Computed values

| Formula | Space group | Functional | Density of electronic states at εF [per eV per atom] |
|---|---|---|---|
| Sr2Ag4ZnSn3 | P-4m2, no. 115 | r²SCAN | 0.44 |
| Ti4Ru7Ge6 | Im-3m | r²SCAN | 0.10 |
| Na3CePa2Te6 | C2/m, no. 12 | r²SCAN+rVV10 | 0.60 |
| Pd8PtIn2 | C2/m | r²SCAN | 0.61 |
| La2Pd5Zn | I4mm, no. 107 | r²SCAN | 0.59 |
| Rh2NiSn | I4/mmm, no. 139 | r²SCAN | 0.66 |
| LaMgZn11 | C2/m | r²SCAN | 0.21 |
| Hf4Ni3Al16 | P4/mmm, no. 123 | r²SCAN | 0.39 |
| AuSnSe | Pnma, no. 62 | r²SCAN+rVV10 | 0.28 |
| MnRh5Zn6 | Immm, no. 71 | r²SCAN | 0.28 |
| MgPd4Sn3 | I4/mmm | r²SCAN | 0.34 |
| Sr2Ag2BiAs | P-6m2, no. 187 | r²SCAN+rVV10 | 0.017 |
| Ca2BiAs | P4/mmm, no. 123 | r²SCAN+rVV10 | 0.40 |
| KNiFe2Cl8 | C2/m, no. 12 | r²SCAN+U+rVV10 | 0.62 |
| Cu6InAl6 | Immm, no. 71 | r²SCAN | 0.35 |
| Yb2Zn17 | R-3m, no. 166 | r²SCAN | 0.45 |